1. LiGaZrSn2Ta2O13 (No. 20): derived from the study of a defect (r2SCAN, against HSE06's band edges), and from the study of self-trapping (r2SCAN, with the carrier's self-interaction removed) energy cost of replacing a hole with a proton -1.87 eV
2. Cd3TeI4 (I-4m2), (116) surface: r2SCAN+rVV10 surface formation energy 0.32 J/m²
3. SrMgPF (No. 129): HSE06 theoretical E_g^dir 2.47 eV, theoretical E_g (with SOC) 2.45 eV, density ρ 3.38 g/cc, energy relative to competing phases 30 meV/atom
4. Be4TeSe3 (No. 160), point defect H_i: r2SCAN+rVV10, against HSE06's band edges donor energy level below the bottom of the conduction band 1.79 eV, acceptor ionization energy 0.51 eV, distance of the deepest charge transition level from the closer band edge 0.51 eV, formation energy of interstitial H⁺ with the Fermi level at the valence band maximum 1.84 eV
5. BeZrN2 (No. 156): r2SCAN density ρ 5.00 g/cc, energy relative to competing phases 186 meV/atom, E_coh 6.13 eV atom⁻¹
6. Ni3Pt (No. 194): r2SCAN density ρ 12.90 g/cc, energy relative to competing phases 33 meV/atom, E_coh 4.97 eV atom⁻¹, density of states at the Fermi level 0.91 per eV per atom
7. HfV4O6 (No. 62): r2SCAN+U, without spin-orbit coupling, over all directions electron band mass 4.50 m₀
8. Mg2HfSn2Se8 (C2/m), interstitial Cu: r2SCAN+rVV10 (remark: may include the filling of a band) binding energy (BE) of one additional Cu atom 0.33 eV
9. BaNiO2 (Pnma): r2SCAN shear modulus G 27 GPa, tensile modulus 74 GPa
10. Na2(BH4)Cl (No. 125), (001) slab: band alignment in G0W0 (on r2SCAN's bands) IP (G0W0, most stable surface) 9.19 eV, one-shot GW electron affinity at the most stable facet -0.22 eV
11. NbMoSi (P-62m): r2SCAN shear modulus G 122 GPa, tensile modulus 310 GPa
12. Hf2NbC3 (No. 164): r2SCAN formation energy -0.95 eV atom⁻¹
13. Ti3Ge (No. 139): r2SCAN density ρ 5.55 g/cc, energy relative to competing phases 82 meV/atom, E_coh 4.90 eV atom⁻¹, density of states at the Fermi level 0.68 per eV per atom
14. Rb3GdSc2O6 (P6322): r2SCAN average volume per atom 15.6 A^3/atom
15. LaRu2Si2 (No. 139): r2SCAN degree of current spin polarization (negative when minority-spin dominated) 0.00 %, lowest Drude plasma frequency in any crystal direction 3.37 eV, plasma frequency maximized over polarization directions 5.50 eV, product of bulk resistivity and electron mean free path 16.8 10⁻¹⁶ Ω m², (ρλ)_min (best transport axis) 10.2 10⁻¹⁶ Ω m², resistivity–mean free path product along the least favorable axis 24.6 10⁻¹⁶ Ω m²
16. Li4CdZnIn4Se4S6 (No. 11), (001) slab: HSE06, as a correction to r2SCAN+rVV10 ionization energy (HSE06) 7.28 eV, electron affinity χ calculated with HSE06 4.87 eV
17. Cu3NiO6 (Cmmm): r2SCAN (remark: the magnetic order is undecided) net spin moment 0.22 μ_B/atom
18. MnB3 (No. 12): r2SCAN ⟨γ⟩_Wulff 1.90 J/m², percentage of total facet area from the dominant form in the equilibrium morphology 32 %, flatness of the equilibrium crystal shape 1.07, elongation of the Wulff shape 1.11, ΔE_f (5 nm particle) -0.055 eV atom⁻¹
19. Li2CaHgAl6Si6O24 (No. 147): HSE06 theoretical energy band gap 4.71 eV
20. Au2Nb4N3 (No. 166): r2SCAN density ρ 11.37 g/cc, energy relative to competing phases 51 meV/atom, E_coh 6.11 eV atom⁻¹, density of states at the Fermi level 0.24 per eV per atom
21. As2Se2S (Pnma): r2SCAN+D4 density ρ 4.59 g/cc, energy relative to competing phases 42 meV/atom
22. GeB2O4 (R-3): r2SCAN density ρ 3.50 g/cc, energy relative to competing phases 93 meV/atom, E_coh 6.06 eV atom⁻¹
23. RuOs3 (No. 59), Cu as a dilute alloying solute: r2SCAN ΔH_sol(Cu) 1.28 eV, enthalpy of solution of Cu at saturation 1.28 eV, Cu solute misfit volume ΔV -1.4 Å³, ΔH_sol(saturation) − ΔH_sol(elemental reference) 0.00 eV
24. Rb2K5Li5Ba5Zn6GeF36 (No. 8): HSE06 theoretical energy band gap 5.46 eV
25. Be2GaPN4 (No. 62): HSE06 with spin-orbit coupling where it matters, at 300 K electron density-of-states effective mass (HSE06) 0.48 m₀
26. Ni16CoSi7O32 (P1): r2SCAN+U net spin moment 0.12 μ_B/atom
27. SrNb3O6 (No. 174): r2SCAN shear modulus G 53 GPa, tensile modulus 137 GPa
28. Co2VSi (Fm-3m), (331) surface: r2SCAN WF 4.59 eV
29. Na2Th2Ir5Si5 (No. 123): r2SCAN+rVV10 average volume per atom 19.1 A^3/atom
30. K2Sc6Te9 (P63/mcm): r2SCAN+rVV10 average volume per atom 31.4 A^3/atom
31. Li2Mg2GeTe (No. 166), neutral point defect V_Te, Te-rich: r2SCAN+rVV10 E_form 3.95 eV
32. CuIn2AsSe2 (No. 119): r2SCAN+rVV10 E_form of the lowest-energy stoichiometric antisite pair 0.40 eV